Computed values

Q: What does transition-state theory on r2SCAN+rVV10 (no better than guessing on published processes) give for the initial uptake of MoCl5 after the inhibitor butylphosphonic acid (100 Pa; a layer with a one-molecule gap in each cell wherever it stays) on bare Mo(110) as against amorphous TiO₂ with 4.1 × 10¹⁴ OH/cm² (at 10 Pa precursor) (remark: this method missed its lab check on sticking probabilities; first steps on ideal surfaces, not a film's selectivity; one patch of a glass that a learned potential made; this approach missed its lab check on selectivity)?
A: The log10 of the uptake rate ratio of Mo(110) to TiO₂ at 250 °C is 0.6.